First-principles data

Q: What does HSE06 hybrid DFT give for a neutral I interstitial in Ca2AsI [R-3m] (28-atom cell, from the pure elements) (remark: doubtful: it includes the strain energy of another functional's geometry)?
A: The formation energy E_f is 1.51 eV.

Task: estimate the GGA-PBEsol result for NiPd2Tl [P4/mmm].
Answer: average volume per atom 15.2 Å^3/atom

Task: estimate the DFT-LDA result for an Al-for-Sn substitution (10-fold site) in Pt₂Sn₃ [P6₃/mmc] (16.7% Al).
Answer: density of electronic states g(E) within roughly 0.4 eV on either side of the Fermi level 0.315 states/eV per atom

Task: estimate the HSE06+D3(BJ) result for a sheet of InGeTe3 [P-31m] (2 layers).
Answer: valence band maximum below the vacuum level 5.66 eV

Q: What does r2SCAN meta-GGA give for C substituting for P (site 1 of 2) in Al2PAs [R3] (1 in 8)?
A: The lattice constant a is 9.571 Å, the cell parameter along the c axis is 11.70 Å, the average distance from the dopant site to its 4 nearest neighbors is 2.011 Å and the ΔV_atom/V_atom is -3.227 %.

Task: estimate the PBEsol+DMFT result for Co₂Sb₃ (10-11) [R-3c] (10.5 Å film).
Answer: largest long-lived d-shell local moment in the paramagnetic state 0.677 μB, maximum equal-time d-shell moment 1.459 μB and quasiparticle mass enhancement factor m*/mb 1.639

Task: estimate the HSE06 hybrid DFT result for La₂Cu₂O₅ (100) [Pbam] (8.1 Å film).
Answer: work function φ 3.56 eV

Task: estimate the HSE06 hybrid DFT result for ordered In₀.₅Al₀.₅Se₀.₈₇₅S₀.₁₂₅ [Pm].
Answer: hole conductivity effective mass (directional harmonic mean) 0.740 m₀